Calculated properties

## MnCrTiO$_7$ (manganese chromium titanium oxide) (P$\bar{3}$), (0001) slab
r2SCAN+U+rVV10 results
surface energy: 0.16 J/m^2

## AlWO$_4$ (aluminum tungsten oxide) (P2$_1$/c), (011) slab
r2SCAN+U results
surface energy: 1.52 J/m^2